First-principles data

Compound & System & Functional & Remark & Energy of the conduction valley at K relative to the valley between Γ and K (undoped host) [eV] & Change on doping in the energy of the conduction valley at K relative to the valley between Γ and K [eV] \\
\hline
2H-stacked MoS$_{2}$ (P63/mmc) in which fluorine substitutes for 2.08% of the sulfur atoms (impurity density 7.7×10²⁰ cm⁻³) & 3D bulk layered phase, charge-neutral ordered dopants, undoped r2SCAN+rVV10 cell, dopant site with only a mirror plane (m), no spin-orbit & TASK on r2SCAN+rVV10 geometries & not checked against measurements; another form is close in energy, and other methods may prefer it & -0.071 & -0.039 \\